Computed values

ordered AlSb$_{0.125}$As$_{0.875}$ (space group F$\bar{4}$3m, no. 216), interstitial Si, an ordered alloy by DD-RSH-CAM -> nearest-neighbor Si-Al distance (charge state +2) 2.64 Å, nearest-neighbor Si-As distance (charge state 0) 2.51 Å
AlCl2* on Al/Cu-terminated η2-CuAl(001), Miller indices in the b < c < a setting by optB88-vdW//rev-vdW-DF2 (remark: the same calculation in rev-vdW-DF2 missed its lab check) -> energy of formation from Al(s), HCl(g) and H$_2$(g) -3.54 eV
CH3C(C)NC adsorbed on Al/Co-terminated CoAl(110) precovered with 14.3 Al per nm², 0.91 nm² cell by optB88-vdW//rev-vdW-DF2 (remark: the same calculation in rev-vdW-DF2 missed its lab check on clean surfaces; the program warned about an electronic state) -> shift in adsorption energy vs. the clean surface (positive if weaker) 0.45 eV
amorphous Ga-Zn oxide (Ga:Zn = 2:1), O atom (neighbours Ga at 1.76 Å (which has 4 O), Ga at 1.77 Å (4 O); 3.58 Å from the defect) at an O vacancy (charge +2; the missing O was bonded to 3 Ga and 1 Zn; nearest metals Ga at 2.4 Å, Ga at 2.4 Å, Ga at 2.5 Å, Zn at 2.7 Å and Zn at 3.0 Å) by r2SCAN with a full core hole (remark: such values missed their lab check; a learned potential made the glass; includes a lasting rearrangement of the glass) -> O K-edge absorption onset shift relative to the same atom without the defect -1.34 eV, O K-edge absorption centroid shift relative to the same atom without the defect -0.38 eV